We ran a calculation of effective masses (r2SCAN on HSE06's structure, without spin-orbit coupling) on LiScO2 (space group I41/amd) and found that its hole mass in the lightest direction is 1.20 mₑ, its hole mass in the heaviest direction is 3.70 mₑ, its holes' distance to the next band at their edge is 0.00 eV, its electrons' least distance to the next band, among the states near their edge is 0.83 eV, its holes' least distance to the next band, among the states near their edge is 0.00 eV and its distance from the electrons' edge to the other spin's is 0.00 eV.
We ran r²SCAN on orthorhombic SrAlHO$_{2}$ (space group Ima2) and found that its hydrostatic piezoelectric coefficient is 20.3 pC/N, its least principal strain coefficient in a field along the polar axis is 1.1 pC/N, its largest piezoelectric shear coefficient is 30.3 pC/N and its largest coupling of a shear thickness vibration is 12.2 %.
We ran r2SCAN+rVV10 on tetragonal Tl$_{5}$Se$_{2}$Cl (space group I4/mcm) and found that its electron effective mass is 0.27 electron masses.
When orthorhombic NbNiB$_{2}$ (space group Pnma) is calculated with r²SCAN, the density is 7.52 g/cm³, the energy above competing phases is -45 meV/atom, the cohesive energy is 6.54 eV/atom and the states at Fermi level is 0.23 per eV per atom.
When Cs2SbF7 (space group Fm-3m) (gap: own, wavelength: 589, thickness: 500) is calculated with r2SCAN with independent particles and r2SCAN's gap, the electronic permittivity by independent particles is 2.70.
We ran r2SCAN+rVV10 on hexagonal Ni$_{3}$GaTe$_{2}$ (space group P6$_{3}$/mmc) and found that its highest plasma frequency of any direction is 4.79 eV and its mean plasma frequency within the layers is 4.79 eV.
When Y-123 (Ba$_{2}$YCu$_{3}$O$_{7}$) is calculated with PBEsol, the lowest plasma frequency of any direction is 0.86 eV, the highest plasma frequency of any direction is 4.37 eV, the root-mean-square Fermi velocity is 4.23 10⁵ m/s, the resistivity times mean free path is 23.1 10⁻¹⁶ Ω m², the resistivity times mean free path, along the best axis is 13.0 10⁻¹⁶ Ω m² and the resistivity times mean free path, along the worst axis is 179.5 10⁻¹⁶ Ω m².
When cubic CsNbO$_{3}$ is calculated with r2SCAN+rVV10, the formation energy is -2.57 eV per atom.
We ran r²SCAN on rhombohedral RhBe$_{3}$Zn$_{2}$ (space group R-3m) and found that its magnetic moment is 0.00 μB per atom.
We ran r²SCAN on trigonal CsRh$_{3}$S$_{6}$ (space group P-31m) and found that its volume is 26.4 Å³ per atom.
When trigonal In$_{5}$Se$_{5}$Br$_{3}$ (space group P3m1) is calculated with r2SCAN+rVV10, the magnetic moment is 0.00 μB per atom.
We ran r2SCAN+rVV10 on Cs2ZnBrF3 (space group P4mm) and found that its magnetic moment is 0.00 μB per atom.